Computed values

Formula & Symmetry & Theory & Volume [Å³ per atom] \\
\hline
orthorhombic Ag$_{3}$P & Pmm2, orthorhombic & DFT-r2SCAN & 17 \\